Calculated properties

compound	symmetry	system	method	remark	result
gaseous SnOI	-	name: iodooxotin	r²SCAN-D4//ωB97X-D3(BJ)	not checked against measurements	ionisation energy (vertical) 9.30 eV; IE_ad (rearranged cation structure) 7.79 eV; adiabatic electron affinity Eea 3.24 eV
OH adsorbed on hydroxylated rutile SnO2(110), with 4.7 terminal OH and 4.7 bridging OH per nm²	-	adsorbed without dissociation, 0.78/nm²	r²SCAN+rVV10	not checked against measurements; depends on the slab's thickness; at best metastable, as a reacted form is lower in r2SCAN+rVV10	E_ads (negative for stable adsorption) -0.53 eV
H-covered Pt(111) at a coverage of 15.0 H atoms/nm², starting from the clean surface	-	removal of one surface atom as PtH(g), A = 0.80 nm² per surface cell	RPBE//r²SCAN+rVV10	not checked against measurements; a rebuilt layer, which a real surface needn't reach; an upper bound	E_removal (easiest site found, any ligands from the surface) 4.59 eV
amorphous Si3N4 surface with 4.3 NH2 nm⁻² and 4.3 NH nm⁻²	-	bis(ethylcyclopentadienyl)ruthenium adsorbed on a full inhibitor layer of 2,2,6,6-tetramethyl-3,5-heptanedione (enol) (bound by Hthd + NH2* → C11H19O2* + NH3; 1.7 per nm²), less one molecule per cell,, slab cell with a surface area of 1.16 nm²	transition-state theory on optB88-vdW//r²SCAN+rVV10	not checked against measurements; crowded by its periodic images; one patch of a glass that a learned potential made; the reference layer relaxed to a lower form; the slab has a lower form; with estimated vibrations	molecular desorption activation energy from the local Arrhenius slope at 250 °C 1.24 eV; base-10 logarithm of the rate constant for desorption of the intact molecule in s⁻¹ at 150 °C 3.5; base-10 logarithm of the rate constant for desorption of the intact molecule in s⁻¹ at 250 °C 6.3; base-10 logarithm of the rate constant for desorption of the intact molecule in s⁻¹ at 350 °C 8.2
ordered Sc0.125Al0.875N	Cm	Fe substitutional on Al, ordered-alloy cell, site 2a, N coordination number 4, mean interatomic distance to these N atoms 1.91 Å	r²SCAN with HSE06 band edges	such peaks were too low in GaN; this method missed its lab check on levels	vertical emission energy for radiative hole capture by the -1 state 2.91 eV
an extra N atom in amorphous Ta2N	-	mean over cells, without zero-point energy	RPBE on rescaled r²SCAN geometries	not checked against measurements; a learned potential made the glass	solution energy E_sol at the lowest-energy site (per atom, referenced to N2 gas) -1.76 eV
vulcanite CuTe	Pmmn	r2SCAN structure, axes a < b < c	HSE06 + Boltzmann transport with a constant mean free path	the same calculation in r2SCAN missed its lab check; without dispersion, so weakly bound layers or chains may lie too far apart; the lattice has imaginary phonons at 295 K in one or more functionals; so anisotropic that a polycrystal's value can lie far from the mean; numerically unsure, as it hardly conducts in one direction	Hall carrier concentration nH at 295 K (from the magnitude of the mean RH) 9.14 ×10²² cm⁻³
pristine amorphous Al2O3 surface	-	reaction Al* + H(Me2amd)(g) → Al(Me2amd)* + H* (on O) (Me2amd = N,N'-dimethylacetamidinate) at a top Al atom (originally bonded to 3 O), A = 1.11 nm² per surface cell	rev-vdW-DF2//r²SCAN+rVV10	not checked against measurements; one patch of a glass that a learned potential made	ΔE of ligand uptake -2.77 eV
cubic SiC (3C, F-43m) with 6.25% of the silicon atoms replaced by arsenic (3.0×10²¹ cm⁻³)	-	neutral dopants on a regular lattice, r2SCAN cell of the dopant-free crystal, SOC off	TASK on r²SCAN geometries	not checked against measurements	energy shift of the top of the valence band on doping, with the cores of the host atoms lined up -0.105 eV; unfolded weight at the valence band edge Ev 99 %; As character at the top of the valence band 1.3 %; energy shift of the bottom of the conduction band on doping, with the cores of the host atoms lined up -0.157 eV; Bloch character retained by the conduction band edge 99 %; As contribution to the conduction band minimum 6.9 %
C	Fd-3m	Ni on C's site, charge -1, 3 unpaired electrons, no free-carrier scattering, 1e20 defects/cm³	PBEsol (partly with r²SCAN force constants) + T-matrix and Boltzmann transport	the same calculation in r2SCAN missed its lab check on dopants that give free carriers; leaves out scattering by the defect's spin or reorientation; from a small supercell, whose images affect the defect strongly	lattice thermal conductivity reduction at 300 K 74 %; excess thermal resistivity at 300 K 1.2 m K/kW
otherwise hydrogen-covered germanium (110) face	-	band of the bend of GeH bonded to three Ge (mixed with the wag of AsH2 bonded to Ge; 5 modes per cell) at the reacting site after the step AsH3(g) → AsH2* + H* (at two bonded surface atoms (bare Ge and bare Ge)), A_cell = 1.4 nm²	GGA-PBEsol	the product may have lower forms	intensity-weighted mean harmonic frequency 545 1/cm
amorphous SiO2 surface bearing 4.1 OH groups per nm²	-	reaction OH* + iPrOH → OiPr* + H2O (iPrOH = isopropanol), slab cell with a surface area of 1.45 nm²	HSE06-D3(BJ)//r²SCAN+rVV10	r2SCAN+rVV10 missed its lab check on barriers; one patch of a glass that a learned potential made; the slab has a lower form	Ea from the adsorbed state 1.63 eV; ETS relative to the separated reactants 0.52 eV
N at the Ru(0001)/TiN(001) coincidence interface	-	solute coverage 1 atom per 1.01 nm², 16:11 coincidence cell, 4.3° rotation, TiN strained 3.1% and -0.2%	GGA-PBEsol	the same calculation in r2SCAN missed its lab check; an idealized interface, with no sites tried inside the TiN	solute-induced change in the work of separation per solute atom in the Rice-Wang model, solute on the Ru side after fracture (negative = embrittling) -2.12 eV
one Co atom on free-standing monolayer GaSe with one Se vacancy in the upper face	-	at the transition state for passing through	r²SCAN+rVV10	-	z − z_mid, with z_mid the mid-plane of the sheet -1.51 Å; Bader effective charge of Co, positive for electron loss 0.24 e; Hirshfeld moment on Co 1.24 μB; net magnetic moment (spin) 1 μB; d_min(Co–Ga) 2.33 Å; d_min(Co–Se) 2.44 Å
indium zinc oxide (amorphous, 1 In per 5 Zn)	-	12 O atoms (those within 4 Å of the defect) at an O vacancy holding one H (charge +1; as H on metal; the missing O was bonded to 4 Zn; nearest metals Zn at 1.9 Å, Zn at 2.0 Å, Zn at 2.0 Å, Zn at 2.8 Å and Zn at 3.1 Å)	r²SCAN	not checked against measurements; a learned potential made the glass; without the cell's charged background, about 0.2 eV higher per unit of positive charge	mean O 1s binding energy shift in the initial-state approximation, relative to the same atoms without the defect -0.03 eV
gas-phase DEA channel Sn(SiH3)4 + e⁻ → Sn(SiH3)3 + SiH3⁻	-	-	B2GP-PLYP-D3(BJ)//ωB97X-D3(BJ)	not checked against measurements	0 K thermochemical threshold energy 1.51 eV
the reaction TiCpCl* → Ti(Cp)* + Cl* on Si-terminated TiSi(210) (axes b < c < a)	-	-	harmonic transition-state theory on optB88-vdW//rev-vdW-DF2	the same calculation in rev-vdW-DF2 missed its lab check on barriers	log10(k1/s⁻¹), forward step, T = 200 °C 3.8; log10(k1/s⁻¹), forward step, T = 300 °C 5.6; log10(k1/s⁻¹), forward step, T = 400 °C 6.8; log10(k_rev/s⁻¹) at 300 °C, per site at unit coverages 13.1
Al on Sn's site in free-standing monolayer 1T-SnSe2	-	-	HSE	one charge is never the lowest in HSE06 (negative U); such values missed their lab check	transition level ε(1+/0) measured from the VBM 1.01 eV; transition level ε(1+/0) measured down from the CBM 0.51 eV; vacuum-aligned ε(+1/0) -5.56 eV; transition level ε(0/1−) measured from the VBM 0.39 eV; transition level ε(0/1−) measured down from the CBM 1.13 eV; vacuum-aligned ε(0/-1) -6.19 eV
AlMe2Cl adsorbed on GaN(0001), with OH on three in four of the top Ga atoms and H2O on the rest	-	adsorbed without dissociation, 0.95/nm²	RPBE-D3//r²SCAN+rVV10	not checked against measurements; the slab has an unscreened polarization field; counts from the monomer, though the vapour can be largely dimers; the surface is metastable, as it has a lower form	E_ads (negative for stable adsorption) -1.34 eV
gas-phase dissociative ionization e⁻ + BMe2Et → BMeEt + CH3⁺ + 2 e⁻	-	-	ωB97M-V//ωB97X-D3(BJ)	not checked against measurements	0 K thermochemical threshold energy 14.20 eV
Co dopant at the coincident-lattice interphase boundary between Cu(111) and body-centred cubic Ta(110)	-	solute coverage 1 atom per 0.78 nm², 14:10 coincidence cell, 10.2° rotation, Ta strained 3.1% and -2.7%	GGA-PBEsol	not checked against measurements; an idealized interface, with no sites tried inside the Ta	E_seg at the most favorable segregation site, relative to a substitutional site in bulk Cu (negative if bound) -0.50 eV
bare TiN(100) surface	-	reaction Mo(NtBu)2(NMe2)2 → Mo(NtBu)2(NMe2)* + NMe2* (Mo(NtBu)2(NMe2)2 = bis(tert-butylimido)bis(dimethylamido)molybdenum) at a full inhibitor layer of butanethiol (bound by BuSH → C4H9S* + ½ H2; 5.6 per nm²), slab cell with a surface area of 1.78 nm²	r²SCAN+rVV10	not checked against measurements; a surface atom is drawn up, over an unknown barrier; from a constrained structure, not a true saddle; its electronic state is in doubt; the reference layer relaxed to a lower form	ETS relative to the separated reactants 5.29 eV; Ea from the adsorbed state 5.87 eV; transition-state energy difference between the inhibited and uninhibited surfaces (inhibited − uninhibited, each at its best site) 8.31 eV
adsorbed CH3CCHCCH3 on Co/Si-terminated CoSi(100)	-	-	r²SCAN+rVV10//rev-vdW-DF2	the same calculation in rev-vdW-DF2 missed its lab check; the slab's lower magnetic state isn't used	formation energy relative to CH4(g) and H2(g) 4.86 eV
indium zinc oxide (amorphous, 1 In per 3 Zn)	-	H atom (neighbours Zn at 1.67 Å (which has 3 O), Zn at 1.68 Å (3 O); nearest O at 2.88 and 3.03 Å) at an O vacancy holding one H (charge +1; as H on metal; the missing O was bonded to 1 In and 3 Zn; nearest metals Zn at 1.9 Å, Zn at 1.9 Å, Zn at 2.5 Å, In at 2.7 Å and In at 3.3 Å)	HSE06 on r²SCAN geometries	such values missed their lab check, which had only other elements; a learned potential made the glass; the structure isn't a minimum in HSE06	C_Q(²H) 0.054 MHz; electric field gradient asymmetry parameter 0.63
amorphous form of InGaZnO4	-	O atom (bonded to 2 In and 1 Ga; 3.76 Å from the defect) at an O vacancy (charge 0; the missing O was bonded to 2 In and 2 Zn; nearest metals In at 1.7 Å, Zn at 1.8 Å, In at 2.4 Å, Ga at 3.0 Å and Zn at 3.5 Å)	LAK on r²SCAN geometries	such values missed their lab check; a learned potential made the glass; includes a lasting rearrangement of the glass	¹⁷O C_Q 4.53 MHz
Pca21-phase HfO2 doped with 6.25% Gd and 3.12% Ti (cation-site basis) and containing 1.56% compensating O vacancies (O-site basis)	-	mechanically free, single Hf29Gd2TiO63 SQS, monodomain, long axis as 1, polarization as 3, sign of P taken from the fluorite reference	LDA	not checked against measurements	elastic tensor component C11 401 GPa; elastic tensor component C22 399 GPa; elastic tensor component C33 397 GPa; elastic tensor component C23 140 GPa; elastic tensor component C13 136 GPa; elastic tensor component C12 166 GPa
single Au self-adatom on Au(111) under 3% biaxial compression	-	-	r²SCAN+rVV10	-	shortest distance to an Au atom at the most stable adsorption site 2.70 Å; adatom height at the lowest-energy site, relative to the outermost atom of the clean surface 2.05 Å; q_Bader at the most stable adsorption site -0.05 e; magnitude of the adatom's Hirshfeld magnetic moment (spin only) at the lowest-energy site 0.00 μB; hcp-hollow energy minus fcc-hollow energy 0.009 eV
rutile TiO2 with 1 Ti replaced by Sn in a supercell of 8 formula units	-	Cm-symmetry film with +2% equibiaxial strain in the (110) plane	r²SCAN+rVV10	not checked against measurements	ECoN(Sn) 6; maximum displacement d_max of Sn from its ideal site 0.01 Å; maximum displacement d_max of O from its ideal site 0.09 Å
interstitial C near the SiO2/4H-SiC interfaces on both polar faces	-	0.6 Å into the amorphous SiO2 from interface 2, the C face, (000-1), of 4H-SiC against SiO2, bonded to 1 C + 2 O at charge +2, bonded to 1 C + 1 H + 1 O + 1 Si at charge -2	HISS	one site in one model; shallow levels aren't counted; includes a wider rearrangement of the stack	equilibrium defect charge at EF − EV = 0, referenced to the 4H-SiC valence band 2 e; defect charge state with the Fermi level at the conduction band edge of 4H-SiC 0.00 e
Al2O3/GaN(0001)	-	O atom (bonded to 3 Al at 1.75 to 1.97 Å; 2.1 Å from the defect's centre; 3.2 Å into the amorphous Al2O3 from the interface at the Ga face (0001) of GaN) at an O vacancy (charge +2; 3.6 Å into the amorphous Al2O3 from the interface at the Ga face (0001) of GaN) in a stack	HSE	one small model of the interface; the glass has partly ordered; includes a wider rearrangement of the stack	ground-state IAO charge of O -0.89 e
Pca2₁ ZrO2 with 12.5% In on cation sites, compensated by vacancies on 3.12% of O sites	-	stress-free, single Zr28In4O62 special quasirandom structure, collective polarization reversal through the nonpolar tetragonal intermediate	r²SCAN	the same calculation in r2SCAN+rVV10 missed its lab check; real films switch at far lower fields	ideal coercive field from the steepest point of the switching energy profile, forward 9.8 MV/cm; intrinsic coercive field from the maximum slope of the switching path, backward 4.9 MV/cm
SiH2F2_ad → SiH2F_ad + F_ad on RhSi(011) (MnP-type, Si-terminated, axes b < a < c)	-	-	optB88-vdW//rev-vdW-DF2	not checked against measurements	ΔE_rxn (species adsorbed separately) -0.89 eV